Calculated properties

Formula, Space group, Case, Method, Result
ordered CdS0.5Se0.5, P-4m2, -0.8% biaxial strain parallel to (001), Stillinger-Weber (force field), V/N 26.0 Å³ per atom
ordered Mg0.5Zn0.5O, P3m1, uniaxial strain ε = +3% along [0001], DFT (PBEsol), "strain-induced change in total energy 3.866 meV/atom; σ (uniaxial, tension positive) 3.828 GPa"